{"formula": "amorphous Si3N4 with 4.3 NH2 and 4.3 NH per 100 Å² of surface", "case": "reaction [C6H5S]* + MoCl5 → Cl* + [C6H5S]MoCl4 at a full inhibitor layer of benzenethiol (bound by PhSH + NH2* → C6H5S* + NH3; 3.4 per nm²), 1.16 nm² supercell, gas pressure 10 Pa", "xc": "transition-state theory on rev-vdW-DF2//r2SCAN+rVV10", "remark": "not checked against measurements; from a constrained structure, not a true saddle; its edge-sharing tetrahedra may be unusually reactive; one patch of a glass that a learned potential made; the slab has a lower form; with estimated vibrations", "Arrhenius parameter E_a for the rate constant from the adsorbed state at 400 °C [eV]": 1.28, "log10 k_fwd (k_fwd in s⁻¹, adsorbed reactant) at 400 °C": 1.1, "log10 of the backward rate constant (s⁻¹) at 400 °C": -1.1, "log10 of the reaction probability at 400 °C": -12.5}
{"formula": "OH-terminated amorphous SiO2 (4.1 OH nm⁻²)", "case": "reaction [C4H12NSi]* + Ru(chd)(CO)3 → [C4H12NSi]Ru(chd)(CO)2* + CO (Ru(chd)(CO)3 = tricarbonyl(1,3-cyclohexadiene)ruthenium) at a full inhibitor layer of bis(dimethylamino)dimethylsilane (bound by SiMe2(NMe2)2 + H* → SiC4H12N* + C2H7N; 2.1 per nm²), 1.45 nm² supercell, gas pressure 10 Pa", "xc": "transition-state theory on HSE06-D3(BJ)//r2SCAN+rVV10", "remark": "not checked against measurements; an unconfirmed saddle; one patch of a glass that a learned potential made; the slab has a lower form; with estimated vibrations", "Arrhenius parameter E_a for the rate constant from the adsorbed state at 250 °C [eV]": 2.06, "log10 k_fwd (k_fwd in s⁻¹, adsorbed reactant) at 250 °C": -5.9, "log10 of the backward rate constant (s⁻¹) at 250 °C": 7.2, "log10 of the reaction probability at 250 °C": -17.5}
{"formula": "OH-terminated amorphous Al2O3 (7.2 OH nm⁻²)", "case": "reaction O-H* + Mo(NMe2)4 → O-Mo(NMe2)3* + HNMe2 (Mo(NMe2)4 = tetrakis(dimethylamido)molybdenum) at a full inhibitor layer of bis(dimethylamino)dimethylsilane (bound by SiMe2(NMe2)2 + H* → SiC4H12N* + C2H7N; 1.8 per nm²), 1.11 nm² supercell, gas pressure 10 Pa", "xc": "transition-state theory on optB88-vdW//r2SCAN+rVV10", "remark": "not checked against measurements; from a constrained structure, not a true saddle; one patch of a glass that a learned potential made; the slab has a lower form; with estimated vibrations", "Arrhenius parameter E_a for the rate constant from the adsorbed state at 250 °C [eV]": 1.10, "log10 k_fwd (k_fwd in s⁻¹, adsorbed reactant) at 250 °C": -1.2, "log10 of the reaction probability at 250 °C": -12.8}
{"formula": "W(110) (clean surface)", "case": "reaction Hf(OtBu)4 → C16H35HfO4* + H* (by C-H scission; Hf(OtBu)4 = tetrakis(tert-butoxo)hafnium) at a full inhibitor layer of butanal (bound by butanal → C4H7O* + ½ H2; 4.0 per nm²), 1.48 nm² supercell, gas pressure 10 Pa", "xc": "transition-state theory on optB88-vdW//r2SCAN+rVV10", "remark": "not checked against measurements; with estimated vibrations", "Arrhenius parameter E_a for the rate constant from the adsorbed state at 250 °C [eV]": 2.49, "log10 k_fwd (k_fwd in s⁻¹, adsorbed reactant) at 250 °C": -14.2, "log10 of the backward rate constant (s⁻¹) at 250 °C": 7.1, "log10 of the reaction probability at 250 °C": -26.1}
{"formula": "Ru(0001) (clean surface)", "case": "reaction Ru(EtCp)2 → C14H17Ru* + H* (by C-H scission; Ru(EtCp)2 = bis(ethylcyclopentadienyl)ruthenium) at a full inhibitor layer of trimethoxy(propyl)silane (bound by Si(nPr)(OMe)3 → SiC6H15O3* + ½ H2; 1.9 per nm²), less one molecule per cell,, 1.57 nm² supercell, gas pressure 10 Pa", "xc": "transition-state theory on optB88-vdW//r2SCAN+rVV10", "remark": "not checked against measurements; with estimated vibrations", "Arrhenius parameter E_a for the rate constant from the adsorbed state at 250 °C [eV]": 0.06, "log10 k_fwd (k_fwd in s⁻¹, adsorbed reactant) at 250 °C": 12.5, "log10 of the backward rate constant (s⁻¹) at 250 °C": 7.0, "log10 of the reaction probability at 250 °C": 0.0}
{"formula": "OH-terminated amorphous HfO2 (6.7 OH nm⁻²)", "case": "reaction O-H* + SiMe3Cl → O-SiMe3* + HCl (SiMe3Cl = chlorotrimethylsilane), 1.19 nm² supercell, gas pressure 10 Pa", "xc": "transition-state theory on rev-vdW-DF2//r2SCAN+rVV10", "remark": "this method missed its lab check on sticking probabilities; a lower path may exist; one patch of a glass that a learned potential made", "Arrhenius parameter E_a for the rate constant from the adsorbed state at 250 °C [eV]": 0.93, "log10 k_fwd (k_fwd in s⁻¹, adsorbed reactant) at 250 °C": 3.1, "log10 of the reaction probability at 250 °C": -7.4}